First-principles data

Q: What does r2SCAN+rVV10 give for a neutral zinc vacancy (site 2 of 4) in orthorhombic Zn6CoIr [Pmm2] (supercell of 32 atoms)?
A: The density of electronic states g(E) within roughly 0.4 eV on either side of the Fermi level is 0.403 states/eV per atom.

Task: estimate the r2SCAN+rVV10 result for NiAl2Ru2 [P4/m].
Answer: density of electronic states g(E) within roughly 0.4 eV on either side of the Fermi level 0.572 states/eV per atom